Computed values

- NiIr₂TiSi₄ (Pm): r²SCAN DOS within ~0.2 eV of EF 0.506 states/eV per atom